Simulation summary

baddeleyite-type HfO2, F_O-Al_Hf pair, charge +1, spin 1/2, on the O site with 3 Hf at a mean 2.08 Å, about C1 symmetry, nucleus: Hf with 7 O at 2.04 to 2.21 Å, 2.21 Å from the atom with the most spin; PBEsol on HSE06 geometries (remark: a lower, rearranged state exists; the isotropic part lacks core polarization); isotropic ¹⁷⁷Hf hyperfine coupling a: -11.9 MHz; axial ¹⁷⁷Hf hyperfine coupling b (A∥ = a + 2b): 0.55 MHz
HfZrO4 (Pc), C_O defect, polar orthorhombic phase, Hf and Zr in alternate (001) planes, charge -1, spin 1/2, on the O site with 2 Hf and 2 Zr at a mean 2.19 Å, about C1 symmetry, nucleus: Hf with 7 O at 2.04 to 2.25 Å, 4.23 Å from the atom with the most spin; DD-PBE0 on HSE06 geometries (remark: this charge is never the stable one; the isotropic part lacks core polarization); isotropic ¹⁷⁷Hf hyperfine coupling a: 10.2 MHz; axial ¹⁷⁷Hf hyperfine coupling b (A∥ = a + 2b): 0.63 MHz